[r2SCAN+rVV10] W (110), bare, inhibitor layer of methoxytrimethylsilane (bound by SiMe3(OMe) → SiC4H11O* + ½ H2), 1.48 nm² supercell, coverage of 0.7 molecules/nm²: fraction of the surface covered by the molecules' van der Waals spheres = 0.25, diameter of the widest opening = 8.1 Å, mean height of the molecules' top atoms above the surface = 5.4 Å